Computed values

According to SCAN+rVV10, Nb5Ge (Cmmm) has a density of states N(E) averaged over approximately E_F ± 0.2 eV of 0.758 states/eV per atom.